Calculated properties

- monoclinic zirconia, Cl–F complex (Cl_{O}–F_{O}), ground-state configuration in each charge state: r2SCAN (remark: not checked against measurements) transition level above valence band (+1/0) 4.05 eV, pressure coefficient of the transition level's height above the valence band (+1/0) 13 meV/GPa, pressure coefficient of the transition level's depth below the conduction band (+1/0) -12 meV/GPa
- c-[C(CHCH₃)CHCHCHCH]* + O* → c-[C(CHCH₂)CHCHCHCH]* + OH* on Ir(211): rev-vdW-DF2 (remark: not checked against measurements) reaction energy (each species adsorbed separately) -0.28 eV
- H/Si(001)-(2×1) with unrebonded SB-type steps, reaction SiH3(g) + H* → SiH4(g) (abstraction by a radical) at a surface Si atom at a step's edge, 4.73 nm² surface cell: HSE06-D3(BJ)//r²SCAN+rVV10 with a ωB97M-V cluster correction (remark: r2SCAN+rVV10 missed its lab check on barriers; a barrierless path may exist; the surface has already gained unpaired spins) activation barrier (from the adsorbed state) 0.22 eV, overall barrier (largest rise from any state to a later one, desorption included) 0.29 eV
- β-Si3N4(0001) with 6.0 NH2 and 6.0 NH per nm², reaction N-Hf(NEtMe)3* + NH3 + NH3 → N-Hf(NH2)(NEtMe)2* + HNEtMe + NH3 (co-reactant's ligand exchange; following N-H* + Hf(NEtMe)4 → N-Hf(NEtMe)3* + HNEtMe; the grafted Hf is bonded to one NH and one NH2 of the surface), 1.50 nm² cell: RPBE//r²SCAN+rVV10 (remark: r2SCAN+rVV10 missed its lab check on barriers) activation barrier (from the adsorbed state) 1.07 eV, transition-state energy (relative to the separated reactants) 0.74 eV, reverse barrier (from the adsorbed products) 0.63 eV, overall barrier (largest rise from any state to a later one, desorption included) 1.07 eV
- gas-phase reaction PMe2(SMe) → PMe2 + SMe: a collision-limit estimate on PBE0-D3(BJ) (remark: not checked against measurements) log10 of an upper bound on the high-pressure rate constant in s⁻¹ (200 °C) -11.7, log10 of an upper bound on the high-pressure rate constant in s⁻¹ (300 °C) -6.4, log10 of an upper bound on the high-pressure rate constant in s⁻¹ (400 °C) -2.7
- amorphous HfO2 on amorphous Al2O3, Hf atom (bonded to 4 O at 1.94 to 2.11 Å; 2.0 Å from the defect's centre; 0.7 Å into the amorphous HfO2 from the interface) at an O vacancy (charge 0; 1.0 Å into the amorphous Al2O3 from the interface) in a stack: PBEsol ΔSCF on HSE06 geometries (remark: atoms' shifts narrowly missed their lab check; one small model of the interface; the frozen core made Hf's shifts 21% too large in test molecules) core-level Hf 4f binding-energy shift (relative to the same atom without the defect) -0.47 eV, initial-state part of the Hf 4f shift (relative to the same atom without the defect) -0.16 eV, final-state (screening) part of the Hf 4f shift (relative to the same atom without the defect) -0.31 eV
- single tin atom on free-standing graphene with a divacancy whose 4 rim carbons each carry one H, adatom binding site, substrate supercell of 74 atoms: r²SCAN+rVV10 work function (on the atom's side) 3.97 eV
- Si(001)-(2×1):H surface with SB steps of the nonrebonded type, bare only at the reaction site, reaction Cl* + H* → HCl(g) (recombinative desorption) at two neighbouring atoms of a step's edge (Si-Cl and Ge-H), 4.73 nm² surface cell: r²SCAN+rVV10 (remark: this method missed its lab check on barriers; a spin crossing wasn't calculated; a state with two lone dangling bonds may have a lower, spin-polarized form; its electronic state is in doubt; no saddle was found) activation barrier 2.84 eV
- gas-phase reaction Al(CH2CHCH2)(CH3)2 → Al(CH2CHCH)(CH3) + CH4: PBE0-D3(BJ) (remark: not checked against measurements) reaction enthalpy at 298 K 95.2 kJ/mol, reaction entropy at 298 K and 1 bar 129 J/(mol K)
- fluorinated α-Al2O3(0001), with 15.3 F per nm², ligand transfer F* + BCl3 → Cl* + BFCl2, which hands Cl to a top Al atom (originally bonded to 3 O and 3 F), 1.37 nm² cell: ωB97M-V//r²SCAN+rVV10 (remark: r2SCAN+rVV10 missed its lab check on barriers; a surface atom is also pulled from its site) activation barrier (from the adsorbed state) 2.66 eV, transition-state energy (relative to the separated reactants) 2.33 eV, reverse barrier (from the adsorbed products) 0.67 eV, overall barrier (largest rise from any state to a later one, desorption included) 2.66 eV
- gaseous RhMe3, name: trimethylrhodium: binary-encounter-Bethe (BEB) theory on Hartree-Fock orbitals with an ωB97M-V threshold (remark: not checked against measurements; Hartree-Fock's electronic state may differ from DFT's) total electron-impact ionization cross section at 70 eV 15.5 Å², total electron-impact ionization cross section at 100 eV 15.1 Å², total electron-impact ionization cross section at 200 eV 12.1 Å², total electron-impact ionization cross section at 500 eV 7.14 Å², total electron-impact ionization cross section at 1000 eV 4.34 Å²
- Ga-doped wurtzite Al₀.₆₇Sc₀.₃₃N with Ga on 16.7% of cation sites, σ = 0, Al₂₄Sc₁₆Ga₈N₄₈ SQS (one configuration), homogeneous P reversal, wurtzite → h-BN-like → inverted wurtzite: r²SCAN+rVV10 (remark: this method missed its lab check; real films switch at far lower fields) intrinsic coercive field from the path's steepest slope (forward) 15.4 MV/cm, intrinsic coercive field from the path's steepest slope (backward) 15.4 MV/cm
- a-TiO₂ with an OH site density of 4.1 sites/nm², reaction C2H3O2* + H2O → AcOH + OH* at a full inhibitor layer of acetic acid (bound by AcOH + OH* → C2H3O2* + H2O; 4.1 per nm²), 1.46 nm² supercell: rev-vdW-DF2//r²SCAN+rVV10 (remark: r2SCAN+rVV10 missed its lab check on layers' densities and losses; includes a rearrangement of the surface; one patch of a glass that a learned potential made) activation barrier (from the adsorbed state) 0.01 eV
- *MoOI₃ → *MoOI₂ + *I on Mo₃Si(110) (Si-terminated): harmonic transition-state theory on optB88-vdW//rev-vdW-DF2 (remark: the same calculation in rev-vdW-DF2 missed its lab check on barriers) log10 of the forward rate constant in s⁻¹ (200 °C) 10.6, log10 of the forward rate constant in s⁻¹ (300 °C) 10.9, log10 of the forward rate constant in s⁻¹ (400 °C) 11.2, log10 of the backward rate constant in s⁻¹ (300 °C, per site at unit coverages) 8.5
- dissociative electron capture by gaseous ZrCl(OH)₂ to give Zr(OH)₂ + Cl⁻: B2GP-PLYP-D3(BJ)//ωB97X-D3(BJ) (remark: not checked against measurements; a ground state's spin is unsure) thermochemical threshold energy at 0 K 1.98 eV
- single Y atom on defective monolayer h-BN (free-standing, 4-atom vacancy: one N and its three first neighbours): r²SCAN+rVV10 (remark: this method missed its lab check) binding energy (at its deepest site, against the free atom, positive if bound) 13.32 eV, energy relative to the free atom (at the transition state for passing through) -13.32 eV, energy relative to bulk Y (at its deepest site) -8.99 eV, energy relative to bulk Y (at the transition state for passing through) -8.98 eV, energy relative to an adatom on the pristine sheet (at its deepest site) -12.71 eV, energy relative to an adatom on the pristine sheet (at the transition state for passing through) -12.70 eV
- electron ionization of gaseous TiCl(NH₂)₃ with neutral loss of TiCl(NH₂)₂ to leave NH₂⁺ and 2 free electrons: PBE0-D3(BJ)//ωB97X-D3(BJ) (remark: not checked against measurements) thermochemical threshold energy at 0 K 14.55 eV
- PH* + * → H* + P* on Ni/Si-terminated NiSi(111), with * a surface site: optB88-vdW//rev-vdW-DF2 (remark: the same calculation in rev-vdW-DF2 missed its lab check) activation barrier from the adsorbed reactant 0.19 eV
- La_Zr–V_O pair at the 180° domain wall lying in the (100) plane of the polar o-phase (Pca2₁) of ZrO₂, tetragonal mode preserved across the wall, polar layers in registry, q = +1, defect pair at (0, 0, 0) and (0.25, -0.25, 0.25) in the nonpolar parent cell, 3-fold coordinated O site, one pair per 51 Å² of wall: r²SCAN+rVV10 (remark: not checked against measurements; the defect changes its form as the wall passes; the defect's form is only metastable; uncorrected for its images' field, which can attract the wall) size of its energy difference between the two domains 0.466 eV
- the gas-phase dissociative electron attachment e⁻ + NiI(NH2) → Ni(NH2)⁻ + I: r²SCAN-D4//ωB97X-D3(BJ) (remark: not checked against measurements; a ground state's spin is unsure) thermochemical threshold energy at 0 K 2.40 eV
- the reaction SiH2Cl2* → SiHCl2* + H* on Co/Si-terminated CoSi(100): rev-vdW-DF2 (remark: it probably has a faster way to split) Si-H distance in the transition state (breaking bond) 2.65 Å, magnitude of the transition state's imaginary frequency (rigid slab) 380 cm-1, net Bader charge on the adsorbate in the transition state -0.40 e, zero-point correction to the forward barrier -0.07 eV
- amorphous InGaZnO₄ cooled from the melt at 270 K/ps, Ga atom (bonded to 4 O; 2.69 Å from the defect) at interstitial H (charge +1; as a hydroxyl; nearest metals Ga at 2.3 Å, Ga at 2.7 Å, Zn at 2.7 Å, In at 2.8 Å and Zn at 3.0 Å): LAK on r²SCAN geometries (remark: such values missed their lab check; a learned potential made the glass) quadrupole coupling C_Q of ⁷¹Ga 18.5 MHz
- the gas-phase dissociative ionization e⁻ + WO2S → WO2⁺ + S + 2 e⁻: r²SCAN-D4//ωB97X-D3(BJ) (remark: not checked against measurements) thermochemical threshold energy at 0 K 13.33 eV
- [Ag(C₃H₄N₂)(H₂O)₂]⁺(aq), T-shaped, singlet, ligand bound by 1 ring N, protonated at ring N; ligand, in any protonation state: imidazole: ωB97M-V/SMD//B3LYP-D4 with no outer waters HOMO energy -9.284 eV, LUMO energy (may be a diffuse state) 0.463 eV, continuum solvation energy -252.7 kJ/mol, dipole moment (about the center of mass) 4.12 D
- bare C54-phase TiSi₂(001), reaction [C4H7O]* + Hf(NMe2)4 → NMe2* + [C4H7O]Hf(NMe2)3* (Hf(NMe2)4 = tetrakis(dimethylamido)hafnium) at a full inhibitor layer of butanal (bound by butanal → C4H7O* + H*; 3.8 per nm²), less one molecule per cell,, 1.57 nm² supercell: rev-vdW-DF2//r²SCAN+rVV10 (remark: not checked against measurements; an unconfirmed saddle; the slab has a lower form) transition-state energy (relative to the separated reactants) 0.18 eV, activation barrier (from the adsorbed state) 1.08 eV
- α-cristobalite SiO2(101) with 4.9 single silanols per nm², surface O atom (bonded to H and Si, and to Al of the adsorbate; 0.1 Å above the adsorbate-free surface's top heavy atom) beside intact adsorbed AlMe2(OiPr), coverage 0.61 per nm²: HSE06 ΔSCF on r²SCAN+rVV10 geometries (remark: its lab check passed, but had no case like this) core-level O 1s binding energy (from the vacuum level of the adsorbate-free surface, calibrated to one measured line) 539.91 eV, core-level O 1s binding-energy shift (relative to the substrate's own line) 1.96 eV
- gas-phase dissociative electron attachment e⁻ + ZnMePh → ZnPh + CH3⁻: PBE0-D3(BJ)//ωB97X-D3(BJ) (remark: not checked against measurements) thermochemical threshold energy at 0 K 3.12 eV
- the aqueous equilibrium [Fe(NH3)3(H2O)3]³⁺ + NH3 ⇌ [Fe(NH3)4(H2O)2]³⁺ + H2O: PBE0-D3(BJ)/SMD//B3LYP-D4 with no outer waters (remark: the same calculation in ωB97M-V/SMD missed its lab check; the method's mean absolute error on like measurements is 8.8 log units) log10 of the binding constant at 25 °C 5.2
- Langmuir–Hinshelwood step Al(CH₃)₃Br* + MoO₂Br* → Al(CH₃)₂Br* + MoO₂(CH₃)Br* on Mo(321): RPBE//rev-vdW-DF2 (remark: the program warned about an electronic state; close to its periodic image, so may depend on the cell's size; the path may rise further; only an estimate, as no saddle converged; further bonds break past the saddle) activation barrier from the separately adsorbed reactants 0.38 eV
- gas-phase reaction MoCl4(NMe2) → MoCl3(NMe2) + Cl: a collision-limit estimate on ωB97M-V//PBE0-D3(BJ) (remark: not checked against measurements) log10 of an upper bound on the high-pressure rate constant in s⁻¹ (200 °C) -6.6, log10 of an upper bound on the high-pressure rate constant in s⁻¹ (300 °C) -2.6, log10 of an upper bound on the high-pressure rate constant in s⁻¹ (400 °C) 0.3
- diplatinum silicide (Pt₂Si) (#139), (301) facet, outer planes as cut: Pt/Pt/Si/Pt at depths of 0.0/0.6/1.0/1.3 Å, axes: 4.0 × 4.0 × 6.0 Å: rev-vdW-DF2 (remark: not checked against measurements) work function 5.07 eV; vs experiment: Pt2Si (I4/mmm): work function 5.6 eV
- gold (Au) (#225), zirconium on the gold sublattice at the γ_us configuration for (111) slip by 1/6[11-2]: r2SCAN Bader charge of Zr (on the site nearest the fault plane) 1.92 e, distance from Zr to its nearest atom (on the site nearest the fault plane) 2.855 Å, Bader charge of Zr (far from the fault) 1.91 e, distance from Zr to its nearest atom (far from the fault) 2.903 Å, relaxation volume (far from the fault) 3.6 Å³